According to LAK on r2SCAN geometries, a Zn atom (bonded to 4 O; 3.54 Å from the defect) at an O vacancy holding two H (charge 0; as two H on metals; the missing O was bonded to 2 In, 1 Ga and 1 Zn; nearest metals Zn at 2.0 Å, Ga at 2.4 Å, In at 2.5 Å, In at 2.5 Å and Ga at 3.3 Å) in low-density amorphous structure of InGaZnO4 at 4.75 grams per cubic centimetre (remark: such values missed their lab check; a learned potential made the glass) has a ⁶⁷Zn quadrupole coupling C_Q (eQV_zz/h) of 35.8 MHz.